a-SiO2 with 4.1 OH/nm², etch step (*O)SiF3 + H2O(g) → *OH + SiF3(OH)(g) (H2O breaking the last Si-O back bond; once the site has reacted with 2 HF), Si site with initial d(Si–F) = 1.56, 1.57, 1.57 Å and d(Si–O) = 1.60 Å, 1.45 nm² supercell by ωB97M-V//r2SCAN+rVV10 (remark: not checked against measurements; one patch of a glass that a learned potential made; one site of one small amorphous model; the surface is metastable, as it has a lower form) → binding energy of the reactant on the surface before reaction (negative if bound) -0.49 eV, energy of reaction between the separated reactants and the separated products 0.39 eV, energy of reaction at the most favorable site found, from isolated reactants to desorbed products 0.17 eV, ΔE_rxn (separated reactants → adsorbed products, before desorption) -0.34 eV